formula, system, functional, remark, smallest bonded Zn–O distance [angstrom], maximum bond distance r_max(Zn–O) [angstrom], smallest bonded Zn–F distance [angstrom], maximum bond distance r_max(Zn–F) [angstrom], length of the Zn-F bond to the adsorbed species [angstrom]
"fluorinated wurtzite ZnO(10-10), with 11.9 F per nm²", "surface Zn atom (bonded to 2 O and 2 F, and to F of the adsorbate; 2.7 Å below the adsorbate-free surface's top heavy atom) beside reacted HF (split into F (on Zn) and H (on O)), coverage 0.75 per nm²", r2SCAN+rVV10, "the surface is metastable, as it has a lower form; other products may be lower", 1.96, 2.00, 2.03, 2.05, 1.98